Computed values

single Cl adatom on the Pd(100) surface | r2SCAN+rVV10 (remark: not checked against measurements; the slab's magnetism may be an artefact) | E_ads (vs. isolated atom, negative = bound): -3.716 eV